We ran ωB97X-D3(BJ) on gaseous GeMe3(acac) (name: (acetylacetonato)trimethylgermane) and found that its min ∠C-Ge-O is 74 degrees, its maximum C-Ge-O angle is 171 degrees and its ∠O–Ge–O is 74 degrees.